| Compound | Symmetry | System | Theory | Remark | Ratio of deuterium's diffusivity to hydrogen's (100 °C) | Ratio of deuterium's diffusivity to hydrogen's (400 °C) | Ratio of deuterium's diffusivity to hydrogen's (800 °C) |
|---|---|---|---|---|---|---|---|
| MoSi<sub>2</sub> | I4/mmm, #139 | H<sub>i</sub> diffusion, no tunneling, direction unspecified | r2SCAN + harmonic transition-state theory | not checked against measurements | 0.90 | 0.80 | 0.75 |